Computed values

We ran r2SCAN ΔSCF on r2SCAN+rVV10 geometries on a surface O atom (bonded to H and Si, and to Al of the adsorbate; donating an H bond to O; 0.2 Å below the adsorbate-free surface's top heavy atom) beside the adsorbed product of the step O-AlMe2* + O3 → O-AlMe(CH2-OOOH)* (earlier: AlMe3 monomer binds at O-H and loses Me as CH4) on α-cristobalite SiO2(101) with 4.9 Q³ silanols/nm² (areal coverage of 0.61 per square nanometer) (remark: its lab check passed, but had no case like this; the product may have lower forms) and found that its O 1s core-electron binding energy (CEBE) from the adsorbate-free substrate's vacuum level on a scale anchored to one measured line is 539.82 eV, its XPS chemical shift of O 1s from the substrate component is 1.85 eV, its initial-state contribution to the substrate-referenced oxygen 1s binding-energy shift is 1.64 eV and its ΔBE_final(O 1s) vs. substrate peak is 0.21 eV.